DFT results

additional nickel atom in the amorphous In2O3 matrix, charge +2, mean over cells' lowest sites / r²SCAN (remark: this method missed its lab check; a learned potential made the glass; charge or spin leaves the guest in some cells; an electronic state is unsure) / distance from Ni to its nearest atom 1.91 Å
AlN (P6_3mc), Ni_i at the ⟨c⟩ screw threading dislocation core, Burgers vector [0001], line along [0001], lowest core structure found, one defect per 10.0 Å of line / r²SCAN / distance from Ni to its nearest atom (in the bulk, charge +1) 1.97 Å / Löwdin charge of Ni (in the bulk, charge +1) 0.86 e / Hirshfeld moment of Ni (in the bulk, charge +1) 0.79 μB
GaAs (F-43m), nickel on the gallium sublattice at the As-core 30° Shockley partial dislocation, Burgers vector 1/6⟨112⟩, line along ⟨110⟩, glide plane (111), core structure: glide set, with its core atoms paired along the line, one defect per 16.0 Å of line / r²SCAN / distance from Ni to its nearest atom (in the bulk, charge -1) 2.35 Å / Löwdin charge of Ni (in the bulk, charge -1) 0.81 e / Hirshfeld moment of Ni (in the bulk, charge -1) 1.25 μB
InP (F-43m), Ni on In's site at the P core of the perfect 60° dislocation, Burgers vector 1/2⟨110⟩, line along ⟨110⟩, glide plane (111), core structure: glide set, with a 5/7 ring and a single period, one defect per 16.7 Å of line / r²SCAN / distance from Ni to its nearest atom (in the bulk, charge -1) 2.32 Å / Löwdin charge of Ni (in the bulk, charge -1) 0.86 e / Hirshfeld moment of Ni (in the bulk, charge -1) 1.29 μB